Q: What does r2SCAN+rVV10 give for Si-doped zinc-blende Al0.75Sc0.25N (12.5% of cation sites) with 4.17% compensating cation vacancies (stress-free, one quasi-random Al28Sc12Si6N48 cell)?
A: The average Bader charge of Al is 2.49 e, the average Bader charge of Sc is 1.87 e, the average Bader charge of Si is 3.14 e and the average Bader charge of N is -2.31 e.

Task: estimate the binary-encounter-Bethe (BEB) theory on Hartree-Fock orbitals with an ωB97M-V threshold result for gaseous CFClBr2 (name: dibromochlorofluoromethane) (remark: not checked against measurements).
Answer: σ_ion (total, electron impact, 12 eV) 0.199 Å², σ_ion (total, electron impact, 15 eV) 1.70 Å², σ_ion (total, electron impact, 20 eV) 4.55 Å², σ_ion (total, electron impact, 30 eV) 8.51 Å², σ_ion (total, electron impact, 50 eV) 11.8 Å² and σ_ion (total, electron impact, 70 eV) 12.5 Å²

Q: What does ωB97M-V with measured sublimation enthalpies give for the reaction Rh(C2H4)2(acac)(g) + 3 H2O(g) → Rh(s) + 2 C2H4(g) + 5 CO(g) + 13/2 H2(g) (acac: acetylacetonate) (remark: this method missed its lab check)?
A: The reaction enthalpy ΔH at T = 298 K is 5.42 eV.

Task: estimate the r2SCAN ΔSCF on r2SCAN+rVV10 geometries result for a surface Al atom (bonded to 5 O, and to N of the adsorbate; 1.9 Å below the adsorbate-free surface's top heavy atom) beside intact adsorbed HNEtMe on amorphous Al2O3 bearing 7.2 OH groups per square nanometer (coverage 0.90 per nm²) (remark: one small patch, and a learned potential made the glass; the surface is metastable, as it has a lower form).
Answer: ΔBE(Al 2p3/2) vs. the substrate peak 0.46 eV, Al 2p3/2 core-level shift excluding final-state screening, relative to the same line of the substrate 0.41 eV and final-state contribution to the Al 2p3/2 core-level shift relative to the substrate peak 0.05 eV